Simulation summary

Task: estimate the DD-r2SCAN result for a tantalum-for-hafnium substitution in HfO2 (No. 29) (M_tot = 0 μ_B at q = -3, M_tot = 1 μ_B at q = -4).
Answer: transition level above valence band (-3/-4) 5.95 eV and transition level below conduction band (-3/-4) 0.93 eV

Q: What does DD-PBE0 give for interstitial O in amorphous In-Ga-Zn-O with an In:Ga:Zn atomic ratio of 5:1:3 (at a site where it rests at charge 0 as a peroxide ion, with O bonded to In at 2.15 Å, In at 2.15 Å, Ga at 2.33 Å, and O bonded to Ga at 1.91 Å, In at 2.51 Å, Fermi level at the conduction band minimum, against ½O2) (remark: a learned potential made the glass; not checked against measurements, and a related check on crystals missed; one site in one model)?
A: The formation energy (charge 0) is 0.80 eV and the formation energy (charge -2) is -1.25 eV.

Task: estimate the HSE06 ΔSCF on r2SCAN geometries result for an In atom (with a share of the trapped electrons; neighbours O at 2.10, 2.13, 2.17 and 2.28 Å; nearest metal In at 2.83 Å; 4.34 Å from the defect) at interstitial H (charge -1; as a hydroxyl; nearest metals In at 2.4 Å, In at 2.7 Å, In at 2.7 Å, In at 2.7 Å and In at 2.8 Å) in amorphous InZnO_x (In/Zn = 5/1) (remark: not checked against measurements; a learned potential made the glass; it may ionize in a larger cell; metals trap two of the electrons, and in HSE06 such forms are almost never as stable as charge +1; without the cell's charged background, about 0.2 eV higher per unit of positive charge).
Answer: core-level In 3d binding-energy shift (relative to its element's mean in the defect-free film) -0.80 eV

Task: estimate the r2SCAN+rVV10 with HSE06 band edges result for a silver interstitial defect in 2H-MoS2 (No. 194) (remark: a lower state may be missing).
Answer: highest stable charge 1 e and lowest stable charge 0.00 e